Calculated properties

- film of Pd2Si(10-10) on zinc-blende BN(110): r²SCAN+rVV10 with HSE06 band edges (remark: this method failed a lab check: a barrier's change between two metals on one substrate) electron injection barrier 3.31 eV, hole injection barrier 2.48 eV
- monoclinic MoTe2(001)/CaSe(100) stack, fit 2: r²SCAN+rVV10 (remark: this method failed a lab check: work of separation) work of separation 0.301 J/m²
- Fm-3m LiBr(100) on I4/mmm K2HgO2(001): r²SCAN+rVV10 work of separation 0.244 J/m², minimum distance across the interface d_min 3.33 Å, interface dipole 0.856 eV
- GaP(110)/ZnSe(110) stack: r²SCAN+rVV10 work of separation 1.50 J/m², minimum distance across the interface d_min 2.33 Å, interface dipole 0.0635 eV
- R-3 MgTiO3(0001) on R-3c Ga2O3(0001): r²SCAN+rVV10 work of separation 2.81 J/m², minimum distance across the interface d_min 2.07 Å, interface dipole -2.11 eV
- trigonal SiO2(10-11)/cubic C(110) stack, fit 2: r²SCAN+rVV10 minimum distance across the interface d_min 1.40 Å
- P63/mmc V2AlC(0001) on R-3c InF3(11-20), fit 3: r²SCAN+rVV10 with HSE06 band edges (remark: this method failed a lab check: a barrier's change between two metals on one substrate) electron injection barrier 0.652 eV, hole injection barrier 5.79 eV
- P63/mmc Ti2InN(0001) on Fm-3m K2O(111): r²SCAN+rVV10 with HSE06 band edges (remark: this method failed a lab check: a barrier's change between two metals on one substrate) electron injection barrier 2.56 eV, hole injection barrier 0.654 eV
- cubic ZnS(110)/CsS(101) stack, fit 2: r²SCAN+rVV10 work of separation 0.512 J/m², minimum distance across the interface d_min 2.39 Å, interface dipole 3.46 eV
- Zr3GeO8(001)/SrO2(001) stack: r²SCAN+rVV10 work of separation 1.05 J/m², minimum distance across the interface d_min 2.49 Å, interface dipole 0.910 eV
- MgCl2(0001)/LaOF(101) stack: r²SCAN+rVV10 work of separation 0.222 J/m², minimum distance across the interface d_min 3.03 Å, interface dipole -0.204 eV
- NaTlO2(10-14) deposited on trigonal SiO2(01-11): r²SCAN+rVV10 with HSE06 band edges valence band step from SiO2 to NaTlO2 1.98 eV, conduction band step from SiO2 to NaTlO2 -4.05 eV
- Pnma MoO3(100) on F-43m GaN(110): r²SCAN+rVV10 with HSE06 band edges valence band step from GaN to MoO3 -2.32 eV, conduction band step from GaN to MoO3 -2.12 eV
- Ba1 Cu2 O5 S2 Sc2 Sr2 (space group I4/mmm, no. 139): DFT (r2SCAN) net magnetization 0.00 Bohr magnetons per atom
- NaCl(110) deposited on GeS(100): r²SCAN+rVV10 with HSE06 band edges valence band step from GeS to NaCl -2.47 eV, conduction band step from GeS to NaCl 2.53 eV
- Ni1 Te4 Ti2(101) surface (space group C2/m, no. 12): DFT (r2SCAN) work function Φ 4.62 eV
- NbB(010)/zinc-blende BN(100) stack: r²SCAN+rVV10 minimum distance across the interface d_min 1.93 Å, interface dipole -2.87 eV
- In0.1875Al0.1875Ga0.625As0.25Sb0.75/AlAs on In0.49Ga0.51As(110): HSE06 + SOC conduction band step from In0.1875Al0.1875Ga0.625As0.25Sb0.75 to AlAs 0.0529 eV, valence band step from AlAs to In0.1875Al0.1875Ga0.625As0.25Sb0.75 1.20 eV, computed band gap of In0.1875Al0.1875Ga0.625As0.25Sb0.75 0.570 eV, computed band gap of AlAs 1.83 eV
- Ru4Be3Si (space group P4/mmm), (102) surface: DFT (r2SCAN) surface formation energy 2.73 J/m²
- HfIr3(100)/CaS(100) stack, fit 2: r²SCAN+rVV10 (remark: this method failed a lab check: work of separation) work of separation 1.80 J/m²
- SrO(100)/SbI3(10-11) stack: r²SCAN+rVV10 work of separation 0.277 J/m², minimum distance across the interface d_min 2.93 Å, interface dipole -0.749 eV
- In0.8125Ga0.1875As0.5625P0.4375/InxAl1−xAs (x = 0.4375) heterojunction, strained to InP (001): HSE06 + SOC conduction band step from In0.8125Ga0.1875As0.5625P0.4375 to In0.4375Al0.5625As 0.507 eV, valence band step from In0.4375Al0.5625As to In0.8125Ga0.1875As0.5625P0.4375 0.140 eV, computed band gap of In0.8125Ga0.1875As0.5625P0.4375 0.880 eV, computed band gap of In0.4375Al0.5625As 1.53 eV
- BaSiF6(10-10) deposited on AlF3(01-12): r²SCAN+rVV10 with HSE06 band edges valence band step from AlF3 to BaSiF6 1.12 eV, conduction band step from AlF3 to BaSiF6 0.692 eV
- SnF4(001) deposited on Ba2CaWO6(001): r²SCAN+rVV10 with HSE06 band edges valence band step from Ba2CaWO6 to SnF4 -3.96 eV, conduction band step from Ba2CaWO6 to SnF4 -2.66 eV
- CaMoO4(001) deposited on GdNbO4(010): r²SCAN+rVV10 with HSE06 band edges (remark: 4f levels left out) valence band step from GdNbO4 to CaMoO4 -0.430 eV, conduction band step from GdNbO4 to CaMoO4 -0.798 eV
- CaSi/BeTe(001) interface: r²SCAN with HSE06 band edges (remark: this method failed a lab check: a barrier's change between two contacts on one III–V crystal; this method failed a lab check: a barrier's change between two nitrides or other such compounds on Si or Ge) electron injection barrier 1.44 eV, hole injection barrier 0.968 eV
- B18 Os2 Re4 Sc2 Ti13 (space group Cmmm, no. 65): DFT (PBEsol) ΔEf -0.88 eV/atom
- Pca21 ZrO2(100) on I-42m Zr3GeO8(001): r²SCAN+rVV10 work of separation 3.26 J/m², minimum distance across the interface d_min 2.16 Å, interface dipole 0.0559 eV
- β-(AlxGa1−x)2O3 (x = 0.25)/β-AlxIn1−xGaO3 (x = 0.75) heterojunction, strained to β-Al0.5Ga1.5O3 (001): a dielectric-dependent hybrid + SOC conduction band step from β-Al0.5Ga1.5O3 to β-Al0.75In0.25GaO3 0.0133 eV, computed band gap of β-Al0.5Ga1.5O3 5.55 eV, computed band gap of β-Al0.75In0.25GaO3 5.58 eV
- In(101)/Mg4Nb2O9(0001) stack: r²SCAN+rVV10 (remark: this method failed a lab check: work of separation) work of separation 0.613 J/m²
- TiAl on ZnSe(001): DFT (r2SCAN) interface energy per unit area 0.308 J/m²
- Fm-3m LiBr(100) on P-43m Cu3VSe4(100): r²SCAN+rVV10 minimum distance across the interface d_min 2.49 Å